First-principles data

AM05 run on AlB2-type HfB2 (P6/mmm), Cr substituting for Hf, 25% Cr finished: near-Fermi-level density of states (DOS, window half-width ≈ 0.4 eV) = 0.324 states/eV per atom
hybrid DFT (HSE06) run on orthorhombic Al1 Ga6 Sb7 (Imm2, no. 44), Ge_Ga defect (site 2 of 3), 1 out of 12 finished: calculated widest DOS gap near the Fermi level EF = 0.477 eV, calculated gap between the highest occupied and lowest unoccupied levels = 0.000 eV
DFT (PBEsol) run on InGaAsSb (P1), neutral As vacancy (next to 3 Ga and 1 In), 32-atom cell, from the pure elements (remark: doubtful: a label or description may not fit the structure that was computed) finished: formation enthalpy = 2.33 eV
MACE-MPA-0 (machine-learned potential) run on monoclinic Ge1 Ni4 Pd4 Sn3 (Cm, no. 8) finished: volume per atom = 15.5 Å^3/atom
OFR2 run on CaZrFe4Si4 (P4/mmm), neutral Zr vacancy, 40-atom cell (remark: doubtful) finished: near-Fermi-level density of states (DOS, window half-width ≈ 0.4 eV) = 0.781 states/eV per atom, net spin magnetic moment per cell = 10.88 Bohr magnetons
hybrid DFT (HSE06) run on rhombohedral Ca1 Cl6 Na2 Pb1 (R3, no. 146) finished: calculated widest DOS gap near the Fermi level EF = 5.411 eV, calculated gap between the highest occupied and lowest unoccupied levels = 5.411 eV
DFT (PBEsol) run on rhombohedral Co3 Ni1 Pd1(11-20) surface (R3m, no. 160), 7.6 Å thin film finished: ⟨dNN⟩ = 2.373 Å, slab thickness between the outermost nuclei = 6.861 Å, shortest nearest-neighbor distance = 2.300 Å
PET-OMat-S (machine-learned potential) run on MgZn2N2 (P-3m1), (10-11) surface, 7.7 Å film finished: surface energy γ = 0.92 J m-2
hybrid DFT (HSE06) run on rock-salt hafnium mononitride, Zr_Hf defect, 1 out of 27 finished: near-Fermi-level density of states (DOS, window half-width ≈ 0.4 eV) = 0.247 states/eV per atom
DFT (r2SCAN) run on hexagonal Cu3 Sn1 (P6_3/mmc, no. 194), Ti_Sn defect, 1 out of 6 finished: near-Fermi-level density of states (DOS, window half-width ≈ 0.4 eV) = 0.338 states/eV per atom
EAM (force field) run on monoclinic Ag8 Pd3 (C2/m, no. 12) finished: volume per atom = 16.3 Å^3/atom
r2SCAN+D3(BJ) run on Se5 V1, Mo_V defect in a sheet, 1 out of 6 finished: spin polarisation near the Fermi level = 24.72 %, net spin magnetic moment per cell = 5.883 Bohr magnetons, maximum atom-resolved spin moment = 1.314 Bohr magnetons